Computed values

## AsBaHHg [P4/nmm]
HSE06 results
remark: doubtful: it relaxed to a cell whose proportions differ from the given one's by over 8%
energy of formation: -0.58 eV per atom

## CHf3N2Zr [I4mm]
r²SCAN results
energy of formation: -1.43 eV per atom

## GaSb [P4_2/mnm]
LDA results
energy of formation: -0.06 eV per atom
lab value: GaSb (F-43m): formation enthalpy -41.8 kJ/mol (298 K)

## AgAl3Ga2Mg3 [P-62m]
r²SCAN results
energy of formation: -0.13 eV per atom

## CaO5PbZr [P-1]
PBEsol results
energy of formation: -2.39 eV per atom

## SrCO3 [Imm2]
r²SCAN results
energy of formation: -2.43 eV per atom
lab value: SrCO3 (strontianite, Pnma): formation enthalpy -1218 kJ/mol (298 K)

## BaN2Zr [P4/nmm]
PBEsol results
energy of formation: -1.41 eV per atom

## N3Ta2V [P6_3/mmc]
LDA results
energy of formation: -1.38 eV per atom

## AsLaPt [P-6m2]
MACE-MPA-0 (machine-learned potential) results
energy of formation: -1.31 eV per atom

## Zn7Al [P-6m2]
HSE06 results
remark: doubtful: it includes the strain energy of another functional's geometry
energy of formation: 0.03 eV per atom

## AsCuLa [P-6m2]
HSE06 results
remark: doubtful: it includes the strain energy of another functional's geometry
energy of formation: -1.08 eV per atom

## NiRh4 [I4/m]
HSE06 results
energy of formation: 0.08 eV per atom

## InGa3P4 [R3m]
PET-MAD-S 1.6 (machine-learned potential) results
energy of formation: -0.46 eV per atom

## Ba2S6WZn [Fm-3m]
PBEsol results
energy of formation: -1.10 eV per atom

## CdTe3Zn2 [P31m]
PET-OMat-S (machine-learned potential) results
energy of formation: -0.46 eV per atom

## La2P2PdPt [P-6m2]
SOGGA results
energy of formation: -1.36 eV per atom